First-principles data

Task: estimate the DFT-r2SCAN result for La2RuZnC [P4/mmm].
Answer: real part of the relative permittivity at 633 nm -5.3 and imaginary permittivity ε″ at 633 nm 17